Computed values

Formula, Symmetry, Case, expt., Method, Remark, Result
Na2PdS2, #36, -, -, PET-OMat-S (machine-learned potential), -, shear modulus (VRH average) 14.83 GPa; Young's modulus E in the Hill approximation 39.48 GPa; Poisson's ratio (Voigt–Reuss–Hill average) 0.331; polycrystalline longitudinal elastic wave velocity v_l 4.093 km/s; transverse acoustic velocity v_T in polycrystalline form 2.057 km/s; θ_D from the mean sound velocity 250.9 K
La2Pt2Pd4B, #139, +2% biaxial strain parallel to (001), -, TPSS, -, computed band gap 0.00 eV
A15 Ti3Ir, -, -, -, HSE06, -, E_form -0.61 eV atom⁻¹
HfZrVS6, R3, -, -, PBEsol+DMFT, -, max. long-lived d moment (PM state) 1.108 Bohr magnetons; highest instantaneous on-site magnetic moment of the d electrons 1.920 Bohr magnetons; quasiparticle mass enhancement 2.002
Pb2In2S3Po2, P-3m1, -, -, rVV10, -, E_form -0.41 eV atom⁻¹
B7As3Sb4, #146, -2.4% biaxial strain parallel to (0001), -, r²SCAN, -, electron effective mass 0.31 m0
Lu2Cr2C3, #12, +0.8% biaxial strain parallel to (100), -, PET-MAD-S 1.6 (machine-learned potential), -, E(ε) − E(0) 0.910 meV/atom; mean in-plane normal stress in the tension-positive convention 1.347 GPa
PbGeP2, #122, -, -, PBEsol, -, electronic density of states near the Fermi level (within about 0.2 eV) 0.043 states/eV per atom
Pt5Cu7, #65, constrained to the Ni5Cu7 lattice, -, PBEsol, -, bulk modulus B_0 510 GPa
U2Co3Si, #194, +3.6% biaxial strain parallel to (0001), -, PBEsol+SOC, -, net magnetization 0.15 Bohr magnetons per atom
Ta2MnAu9, #123, -, -, optPBE-vdW, -, net magnetization 0.42 Bohr magnetons per atom
GdNi2P2, #139, -, -, PBEsol+DMFT, -, max. long-lived d moment (PM state) 0.038 Bohr magnetons; highest instantaneous on-site magnetic moment of the d electrons 0.967 Bohr magnetons; quasiparticle mass enhancement 1.145
ordered SnW0.5Mo0.5Se4, #156, -, -, HSE06, -, electronic density of states near the Fermi level (within about 0.4 eV) 0.155 states/eV per atom
Mn2NiIn3, P4/mmm, -, -, MACE-MPA-0 (machine-learned potential), -, volume 17.2 Å^3/atom
ordered Zn0.75Cd0.25IrRhAl, #215, -, -, PBEsol, doubtful, electronic density of states near the Fermi level (within about 0.4 eV) 0.336 states/eV per atom
alpha-CO, -, under 0.5 GPa, "CO (cubic, P213) at ambient pressure: a = 5.641 Å; CO (α, P213) at ambient pressure: density 1.028 g/cm³ (21 K)", HSE06+D3, -, length of lattice vector a 5.423 Å; density ρ 1.167 g/cc; average nearest-neighbor distance 1.131 Å; minimum first-shell coordination distance d_min of C 1.131 Å; longest C–X distance (X = first-shell neighbor) 1.131 Å; change in cell volume -9.635 %